Simulation summary

transition-state theory on r2SCAN+rVV10 gives the reaction O-[C4H12NSi]* + Ta(NMe2)5 → O-Ta(NMe2)4* + [C4H12NSi]NMe2 (Ta(NMe2)5 = pentakis(dimethylamido)tantalum) at a full inhibitor layer of bis(dimethylamino)dimethylsilane (bound by SiMe2(NMe2)2 + H* → SiC4H12N* + C2H7N; 2.1 per nm²), less one molecule per cell, on a-SiO2 (4.1 OH/nm²) (10 Pa gas pressure, 1.45 nm² cell) (remark: not checked against measurements; from a constrained structure, not a true saddle; one patch of a glass that a learned potential made; the reference layer relaxed to a lower form; the slab has a lower form; with estimated vibrations) a log10(ν / s⁻¹) of the reaction out of the adsorbed state at 250 °C of 14.4 and a common logarithm of the forward reaction rate coefficient (per second, from the adsorbed state) at 250 °C of -2.7.